alpha-quartz silica, Li at an interstitial site neighboring substitutional Zr on the Si site, charge 0, spin 1/2, about C2 symmetry, nucleus: Zr with 4 O at 1.95 to 2.08 Å, part of the defect and with the most spin
functional: DD-PBE0 on HSE06 geometries
remark: hardly checked against measurements for such a metal; much of the isotropic part may be the PAW potential's error; the isotropic part is numerically unsure by about 3 MHz; the orbital term is left out, and may be large; the isotropic part lacks core polarization
⁹¹Zr isotropic hyperfine coupling constant: -191 MHz

β-Si3N4(0001) with 6.0 OH/nm² and 6.0 NH/nm², band of the Si-O stretch of OH bonded to Si (3 modes per cell) at the reacting site before the step O-H* + HfCl4 → O-HfCl3* + HCl, 1.5 nm² cell
functional: HSE06-D3(BJ)
remark: such values missed their lab check in r2SCAN+rVV10
intensity-weighted ⟨ν̃_harm⟩: 920 cm^-1

silicon, In on a lattice site neighboring Al on a lattice site, net spin 0 μB at charge 0 and 1 μB at charge -1
functional: HISS
remark: from an extrapolated curve; such barriers missed their lab check, and real ones can be far lower
ΔEb for electron capture, q = 0 (classical, from potential energy curves along the configuration coordinate): 0.07 eV
ΔEb for hole capture, q = -1 (classical, from potential energy curves along the configuration coordinate): 1.20 eV

Ir(CH2CHCHCH2)Cp adsorbed on Ir(111) precovered with 7.4 O per nm², 1.61 nm² cell
functional: r²SCAN+rVV10//rev-vdW-DF2
remark: the same calculation in rev-vdW-DF2 missed its lab check on clean surfaces
formation energy (against Ir(CH2CHCHCH2)Cp(g)): -1.49 eV
ΔE_ads relative to the clean surface (positive = weaker adsorption): -0.15 eV

clean (2×2)-reconstructed GaN(0001) with gallium adatoms, reaction NH2N(CH3)2(g) → NH2* + N(CH3)2* (dissociative adsorption; NH2 goes to the Ga rest atom and N(CH3)2 to the Ga adatom) at an adatom and the nearest rest atom (bare Ga and bare Ga), 1.05 nm² cell
functional: transition-state theory on RPBE//r²SCAN+rVV10
remark: r2SCAN+rVV10 missed its lab check on barriers
log10 r (r in s⁻¹ per free site), from the gas phase at 1 Torr and 700 °C: -0.8
log10 r (r in s⁻¹ per free site), from the gas phase at 1 Torr and 900 °C: -0.3
log10 r (r in s⁻¹ per free site), from the gas phase at 1 Torr and 1100 °C: 0.0
log10(k/s⁻¹) from the adsorbed state at 700 °C: 9.6
log10(k/s⁻¹) from the adsorbed state at 900 °C: 10.3
log10(k/s⁻¹) from the adsorbed state at 1100 °C: 10.7

the reaction Mo(NH3)(PF3)* → Mo(NH3)* + PF3* on Mo/N-terminated β-Mo2N(001)
functional: harmonic transition-state theory on optB88-vdW//rev-vdW-DF2
remark: the same calculation in rev-vdW-DF2 missed its lab check on barriers; only an estimate, as no saddle converged
log10 of the forward rate constant in s⁻¹ at 200 °C: 12.7
log10 of the forward rate constant in s⁻¹ at 300 °C: 12.6
log10 of the forward rate constant in s⁻¹ at 400 °C: 12.6
log10 of the site-normalized backward rate constant in s⁻¹ at unit coverages, 300 °C: 10.4

bulk solid Sc2O3 [Ia-3], etch reaction 1/2 Sc2O3(s) + 3 CF3COOH(g) → Sc(CF3COO)3(g) + 1.5 H2O(g)
functional: HSE06-D3(BJ)//r²SCAN+rVV10
remark: only r2SCAN+rVV10 has a lab check's verdict
energy of the overall reaction per atom removed: 1.01 eV

stibnite antimony trisulfide, Na at an interstitial site
functional: DFT-HSE06
remark: this charge state isn't settled
Na–S nearest-neighbour bond length for charge -1: 2.58 Å